Task: estimate the DFT (r2SCAN) result for ScSbO4 (I41md, tetragonal).
Answer: ΔH_f -2.53 eV per atom